DFT results

crystal & symmetry & system & method & remark & result \\
\hline
bare monoclinic HfO2(-111) & - & Si atom (bonded to 3 H and Si) of intact adsorbed Si2H6, coverage 0.76 per nm² & HSE06 ΔSCF on r²SCAN+rVV10 geometries & not checked against measurements; at best metastable, as a reacted form is lower & Si 2p3/2 core-electron binding energy shift (ΔCEBE) relative to Si bound to 3 H and Si in an isolated Si$_{2}$H$_{6}$ molecule -1.67 eV \\
low-density non-crystalline SiO$_{2}$ & - & reaction Si-O + HCl → Si-Cl + H-O of one molecule with one Si-O bond, single typical site: bond length 1.63 Å, Si under attack with 4 O neighbors, departing O with 2 Si neighbors and a bond angle of 127° & r²SCAN on r²SCAN+rVV10 geometries & not checked against measurements; the glass is a bond-switching model & reactant complex energy with respect to the isolated molecule and the empty glass -0.18 eV \\
amorphous La2Si2O7 & - & one triplet O2 molecule, at one cell's bottleneck, centred 1.75 Å from the nearest atom of the undisturbed glass, closest contact O to O 2.45 Å & r²SCAN+rVV10 & a learned potential made the glass; bonds of the glass change; the search can miss sites where the gas takes an electron or reacts; the barrier is only a lower bound for its path; a lower path may be missing & length of the activated jump 0.9 Å; maximum displacement of any glass atom between the initial and final states of the hop 0.3 Å; single-hop migration barrier from the shallower site (coarser settings) 0.01 eV; ΔE‡ for that one hop from the deeper to the shallower site (coarser settings) 0.11 eV \\
GeO$_{2}$ on (001)-oriented Ge & - & Ge dangling bond (backed by three O) (charge -1; 3.4 Å into the amorphous GeO2 from the interface; nearest its centre are Ge at 0.0 Å, O at 1.9 Å and O at 1.9 Å) in a stack & PBEsol on HSE06 geometries & atoms' shifts narrowly missed their lab check; one small model of the interface & defect-induced initial-state O 1s binding-energy shift for one atom 3.9 Å from the defect center (higher-valued of 2 site types at that distance) -0.33 eV; defect-induced chemical shift of the oxygen 1s binding energy (initial state, one atom, lower-valued of 2 environments at 4.0 Å from the defect centre) -0.50 eV; defect-induced initial-state O 1s binding-energy shift for one atom 4.0 Å from the defect center (higher-valued of 2 site types at that distance) -0.27 eV; defect-induced initial-state O 1s CLS of a single atom at 4.1 Å from the centre of the defect -0.36 eV \\
reaction H2O2* → 2 OH* on Rh(111) precovered with 2.5 Me-amd per nm² & - & 1.57 nm² cell, Me-amd: N,N'-dimethylacetamidinate & harmonic transition-state theory on r²SCAN+rVV10//rev-vdW-DF2 & the same calculation in rev-vdW-DF2 missed its lab check on clean surfaces' barriers; any barrier to entering the layer is left out; the slab's lower magnetic state isn't used & log10(s$_{r}$) at 300 °C, with s$_{r}$ the reactive sticking coefficient without blocking by the layer 0.0 \\
NH$_{2}$/OH/NH-terminated a-Si$_{2}$N$_{2}$O (1.7, 3.4 and 3.4 groups/nm², respectively) & - & etch step (*N)(*O)2Si(NH2) + H2O(g) → (*O)2Si(NH2)(OH) + *NH (H2O breaking the Si-N back bond), reacting Si: initial d(Si-O) = 1.63, 1.64 Å, d(Si-N) = 1.71, 1.72 Å, 1.72 Å bond broken, 1.18 nm² supercell & r²SCAN+rVV10 & one patch of a glass that a learned potential made; one site of one small amorphous model; the surface is metastable, as it has a lower form & ZPE correction to E$_{a}$ (adsorbed state → TS) -0.10 eV; ΔE$_{ZPE}$ of the transition state vs. separated reactants 0.02 eV; zero-point vibrational energy (ZPVE) correction to the pre-reaction adsorption energy 0.12 eV \\
baddeleyite (zirconium oxide) & - & S-on-O substitution (S$_{\mathrm{O}}$), charge +3, spin 1/2, on the O site with 3 Zr at a mean 2.09 Å, about C1 symmetry, nucleus: S with 1 O at 1.64 Å and 4 Zr at 2.52 to 3.09 Å, part of the defect and with the most spin & PBEsol on HSE06 geometries & this charge is never the stable one; the isotropic part lacks core polarization & A$_{iso}$(³³S) 86.9 MHz; b(³³S) [A∥ = a + 2b] 51.4 MHz \\
rearranged form of hydroxylated hexagonal La2O3(0001), with OH & - & recoil ejection of OH from the surface, 6.239 eV center-of-mass recoil of OH along the outward normal, with its O atom 0.76 Å below the highest atom and 2 O-La bonds to the substrate, cell area 1.20 nm², T = 0 K, one trajectory & r²SCAN molecular dynamics & - & perpendicular kinetic energy E$_{⊥}$ of OH at 54.62 fs 2.14 eV; perpendicular kinetic energy E$_{⊥}$ of OH at 65.12 fs 1.87 eV \\
AlN(10$\bar{1}$0) with every surface Al capped by one NH$_{2}$ and every surface N by one H & - & reaction N-H* + N-Al(NH2)2* → (N)2Al(NH2)* + NH3 (condensation; following N-H* + AlMe3 → N-AlMe2* + CH4 and then N-AlMe2* + NH3 → N-AlMe(NH2)* + CH4 and then N-AlMe(NH2)* + NH3 → N-Al(NH2)2* + CH4; the grafted Al is bonded to one N and one NH2 of the surface), computational cell spanning 0.93 nm^2 & r²SCAN+rVV10 & not checked against measurements; may be largely strain; the path ends above the lowest product, and the step's own rise may be far lower & overall kinetic barrier (largest E$_{later}$ − E$_{earlier}$ over all pairs of states, counting desorption) 2.69 eV \\
Ag substituting for Al at the (112)[1-10] symmetric tilt grain boundary in θ-CuAl2 & - & substituting for Al 0.9 Å from the boundary plane, one solute atom per 0.83 nm² & r2SCAN & not checked against measurements & ΔE$_{seg}$ from a substitutional site in bulk CuAl$_{2}$ (negative = attractive) -0.56 eV \\
β-gallia & C2/m, #12 & C interstitial (C$_{\mathrm{i}}$), charge +1, spin 1/2, about C1 symmetry, nucleus: C with 2 O at 1.34 to 1.40 Å and 1 Ga at 1.89 Å, part of the defect and with the most spin & HSE06 & this charge is never the stable one & isotropic HFCC for ¹³C 112 MHz; dipolar ¹³C hyperfine coupling constant T (A∥ = a$_{iso}$ + 2T) 73.9 MHz; N↑ − N↓ in the atom's Voronoi cell 0.656 electrons; N$_{s}$↑ − N$_{s}$↓ in the atom's PAW sphere 0.028 electrons; local p-channel spin population (PAW-sphere projection) 0.372 electrons \\
NiCl$_{2}$ adsorbed on the Si-terminated (111) face of NiSi$_{2}$ after preadsorption of 5.2 CH$_{3}$ species per nm² & - & periodic surface cell of 1.15 square nanometres & optB88-vdW//rev-vdW-DF2 & the same calculation in rev-vdW-DF2 missed its lab check on clean surfaces; an adsorbed state may be short-lived; it may split as it lands & ΔE$_{ads}$ (negative for stable adsorption) -3.02 eV; coverage-induced change in adsorption energy from the clean surface (positive if weaker) 0.16 eV \\